PET-OMAD-S (machine-learned potential) predicts that CN₂Re₉ [P6̄2m, #189] has a V/N of 12.1 Å^3/atom.
DFT-r2SCAN predicts that C₆NbSi₅ [P3m1, #156] has a heat of formation of -0.19 eV/atom.
DFT-PBEsol predicts that Ag₂Al₅Cu₂In₃ [Fmm2, #42] has a bulk elastic modulus of 81 GPa.
MACE-MPA-0 (machine-learned potential) predicts that CrGe [P2₁3, #198] (+0.5% isotropic strain within the (001) plane) has a min. optical phonon freq. at Γ (imag. as negative) of 107.6 cm^-1.